Computed values

BiF3(0001) surface in P-3c1, #165, film thickness 7.2 Å by DFT (LDA) -> calculated band gap 4.51 eV